| crystal | space group | theory | result |
|---|---|---|---|
| NiAs-type CuSn | P6$_{3}$/mmc | DFT (r2SCAN) | phonon-limited resistivity at 300 K along the best direction in r2SCAN 5.44 μΩ cm; ratio of the highest to the lowest resistivity by direction in r2SCAN 1.33; phonon-limited resistivity at 77 K by Ziman's formula in r2SCAN 1.16 μΩ cm; rise of the phonon-limited resistivity with temperature at 300 K in r2SCAN 0.348 % per K; Drude lifetime of the electrons at 300 K in r2SCAN 12.1 fs; plasma energy in r2SCAN 8.26 eV |
| Zr$_{4}$C$_{3}$S | R$\bar{3}$m | DFT-PBEsol | formation energy -1.16 eV per atom |
| Ba$_{3}$Co(CN)$_{3}$ | R$\bar{3}$c | DFT (r2SCAN) | magnetic moment 0.00 μB per atom |
| VCrB$_{4}$ | R3m | DFT (r2SCAN) | volume 8.1 Å³ per atom |